Simulation summary

formula & space group & case & functional & remark & largest shift of a host atom [Å] \\
\hline
WSc₂Ba₃O₉ & P3̄m1, #164 & neutral Sc interstitial, 30-atom supercell & r2SCAN & doubtful: the result may have an error that comes from the set-up or the analysis & 2.109 \\
AgCs₂Cl₃ & Pnma, #62 & neutral interstitial H atom, 48-atom supercell & HSE06 & - & 0.389 \\